Computed values

GW (G0W0 from HSE06) gives AuSbS$_2$ (P$\bar{1}$) a computed band gap of 1.60 eV.

HISS+SOC gives the lutetium gold silicide LuAuSi (P6$_3$mc) a computed band gap of 0.00 eV.

DFT-HSE06 gives Mg2Hg2SSeTe2 (Cmm2) a computed band gap of 1.23 eV.

r2SCAN+D3(BJ)-ATM gives the rubidium gold fluoride RbAuF$_6$ (R$\bar{3}$) a computed band gap of 2.86 eV.

DFT (LDA) gives Ga$_2$AlN$_2$P (P3m1) (+2% equibiaxial strain in (11$\bar{2}$0), other strain components zero) a computed band gap of 0.00 eV.

evGW0@r2SCAN predicts that Sr4SnTe5 (I4/mmm) has a computed band gap of 1.36 eV.

DFT-r2SCAN predicts that the Y-Cu-Al compound YCu$_4$Al$_2$ (I4/mmm) has a computed band gap of 0.00 eV.

DFT-HSE06 gives CuGa2PSe2 (I-4m2) (on the lattice of CuIn2PSe2) a computed band gap of 0.58 eV.

DFT-HSE06 predicts that the W-Ru-Cu compound W$_2$RuCu (Cmmm) (using the W$_2$RuPt cell parameters) has a computed band gap of 0.00 eV.

DFT-HSE06 predicts that the Ir-Cu-Sn compound Ir$_2$CuSn (Fm$\bar{3}$m) has a computed band gap of 0.00 eV.

revTPSS gives AlPbP (R3m) a computed band gap of 0.00 eV.

SCAN+rVV10 predicts that the Mo-Ni-Cu compound MoNiCu (P$\bar{6}$m2) has a computed band gap of 0.00 eV.

DD-r2SCANH predicts that ordered In$_{0.25}$Al$_{0.75}$N (R3m) has a computed band gap of 3.13 eV.

DFT-HSE06 predicts that the Pt-Cu-Zn compound Pt$_2$CuZn (P4/mmm) has a computed band gap of 0.00 eV.

DFT-HSE06 gives δ-TaNO ((001) in-plane biaxial strain of +0.75%) a computed band gap of 2.54 eV. Experiment gives unstrained TaNO (P21/c) a band gap of 2.4 eV.

PBEsol+SOC predicts that the Hf-Ru-In compound HfRu$_2$In (P4/mmm) has a computed band gap of 0.00 eV.

DFT-PBEsol predicts that Hf4O2AsTe (P-6m2) has a computed band gap of 0.00 eV.

DD-r2SCANH gives the strontium cadmium antimonide Sr$_2$CdSb$_2$ (Cmc2$_1$) (using the Sr$_2$MgSb$_2$ cell parameters) a computed band gap of 1.42 eV.

r2SCAN+D4 gives BeZn$_3$SSe$_3$ (P3m1) a computed band gap of 2.43 eV.

DFT-HSE06 gives the cesium thallium indium chloride CsTl$_2$InCl$_6$ (R3) a computed band gap of 4.67 eV.

LC-ωPBE gives Au2BrI (P42cm) a computed band gap of 6.82 eV.

evGW@r2SCAN gives KAuICl (R3m) a computed band gap of 6.64 eV.

DFT-HSE06 predicts that the lanthanum tungsten oxide LaWO$_4$ (Cmmm) (remark: doubtful: a missing or small moment may come from starting with too little spin, or none) has a computed band gap of 0.00 eV.

DFT-HSE06 gives the Pt-Ir-Ni-Al compound PtIrNi$_2$Al$_4$ (Pmm2) a computed band gap of 0.00 eV.